Calculated properties

| crystal | symmetry | functional | bulk elastic modulus [GPa] |
|---|---|---|---|
| beta-K2SO4-type dibarium silicate | - | r²SCAN | 80 |
| Y2ZrGa2 | P4/mbm, #127 | r²SCAN | 78 |
| Fe2Sb3Te | Pm, #6 | r²SCAN | 68 |
| anti-Th3P4-type Y4Sb3 | - | r2SCAN+rVV10 | 70 |
| YPd2In | P63/mmc, #194 | r²SCAN | 109 |
| ScGaSn | Cmcm, #63 | r²SCAN | 73 |
| VPd4Ag | Pmmm, #47 | r²SCAN | 164 |
| Na2Mg5(PO4)4 | P-1, #2 | r²SCAN | 87 |